We ran evGW@r2SCAN on LiFeS2 (No. 122) and found that its calculated smallest direct gap is 3.768 eV.

We ran rVV10 on C4H7I2NS2 (No. 9) (pressurized to 2.5 GPa) and found that its calculated smallest direct gap is 2.089 eV.

We ran revM06 on POF (No. 4) and found that its calculated smallest direct gap is 7.322 eV.

We ran HSE06+D3(BJ) on C16H10HgN4S4 (C2) and found that its calculated smallest direct gap is 3.205 eV.

When Ca5MgTe5S (No. 8) is calculated with r2SCANh, the calculated smallest direct gap is 3.061 eV.

When YZrSbO6 (No. 149) is calculated with WC, the calculated smallest direct gap is 3.207 eV.

When indium selenoiodide (InSeI) (No. 156) (using the InSeBr cell parameters) is calculated with WC, the calculated smallest direct gap is 1.609 eV.

We ran HSE on Ag3VSSe3 (No. 160) and found that its calculated smallest direct gap is 1.780 eV, its shear modulus (Hill average) is 8.55 GPa, its Young's modulus (Hill average) is 22.44 GPa, its elastic constant C11 is 29.21 GPa, its elastic constant C12 is 12.48 GPa and its elastic constant C13 is 16.27 GPa.